Formula; Method; Shortest bond from adsorbate N to surface Ru [Å]; C-N bond length within the adsorbate [Å]
N(CH3)3 adsorbate on Ru(0001); rev-vdW-DF2; 2.31; 1.48